Compound, Space group, Theory, Result
LiMnF5, I-4, r2SCAN+U, ρ 3.21 g cm⁻³; E_hull (compound itself excluded from the hull) 24 meV/atom
TiTaVO6, P42nm, PBE, net magnetic moment μ 0.2 Bohr magnetons per atom
NaLiBa2H6, Pmmn, r²SCAN, net magnetic moment μ 0.0 Bohr magnetons per atom
YNi4Ga, Cmmm, r²SCAN, formation energy -0.5 eV/atom
CaIn2Bi2, P63/mmc, r2SCAN+rVV10, formation energy -0.4 eV/atom
K2PdF4, I4/mmm, HSE06, theoretical bandgap 4.5 eV
BaCa2, I4/mmm, r²SCAN, ρ 2.39 g cm⁻³
GaTeI, Pmn21, PBE, average volume per atom 40 Å³/atom
AgMg2AlS4, Pmn21, r²SCAN, formation energy -1.3 eV/atom
BeGeN2, Cm, HSE06, net magnetic moment μ 0.0 Bohr magnetons per atom
Cs2PdI2Cl4, I4/mmm, HSE06, theoretical bandgap 2.1 eV
K4Cu4AlF15, Pm, HSE06, average volume per atom 14 Å³/atom
La2Pt2Sn, Cmcm, r²SCAN, formation energy -1.1 eV/atom
Sr2BiTaO6, R3, HSE06, theoretical bandgap 4.1 eV
Ag(NO2)2, C2/m, HSE06, theoretical smallest direct gap 0.94 eV
Gd2Pd2Pb, P4/mbm, r²SCAN, formation energy -0.8 eV/atom